cubic Y2O3, complex formed by calcium substituting for yttrium and interstitial hydrogen, charge -1, spin 1/2, on the Y site with 6 O at a mean 2.28 Å, about C1 symmetry, nucleus: Y with 6 O at 2.24 to 2.33 Å and 1 H at 2.32 Å, 2.32 Å from the atom with the most spin | r2SCAN on HSE06 geometries (remark: this charge is never the stable one) | Voronoi atomic spin population ρ: -0.005 electrons
unpassivated GaP(110) surface, etch step *GaCl2 + Cl2(g) → *GaCl2-Cl + Cl (on 1 P), where Cl is shared with Ga (Cl2 splitting its Cl-Cl bond; once the site has reacted with 2 Cl2), 1.25 nm² slab model | r2SCAN+rVV10 (remark: the molecule first splits at other atoms; the saddle covers only a later part of the step) | change in outward dipole moment per cell from the initial surface to the transition state: -0.03 e Å